When Ta(Zn) in cubic zinc selenide is calculated with DD-RSH-CAM, the emission width at 300 K (electron capture at charge +2) is 0.32 eV.